Calculated properties

K3Sc7Zr3S15 in Cm, (152) surface / DFT (PBEsol) / surface energy: 0.5 J/m²
HfO5Sc2 in P-1, no. 2 / DFT (r2SCAN) / volume: 12 Å³ per atom